DFT results

CH3NC(CH3)(O)NCH3/Ru(10-11) was studied in RPBE//rev-vdW-DF2 (remark: the same calculation in rev-vdW-DF2 missed its lab check), where its formation energy (against CH4(g), NH3(g), H2O(g) and H2(g)) equals 5.44 eV. Within optB88-vdW//rev-vdW-DF2, O* on Mo(110) with 10.7 pre-adsorbed O* per nm² (slab cell with a surface area of 1.12 nm²) (remark: the same calculation in rev-vdW-DF2 missed its lab check on clean surfaces; the layer has a lower arrangement that the search missed) is found to have a formation energy (against H2O(g) and H2(g)) of -1.37 eV and a change in adsorption energy from the clean surface (positive if weaker) of 0.54 eV.